Computed values

The (001) facet of MgS₃Y₂ (space group I4/mmm, #139) (8.2 Å film) was studied in r²SCAN, where its density of states within about 0.2 eV of the Fermi energy equals 0.529 states/eV per atom. Within N12, Bi_Mo (next to 6 Se) in a sheet of Mo₂NbSe₄Te₂ (1 in 6) is found to have an electron work function of 4.88 eV.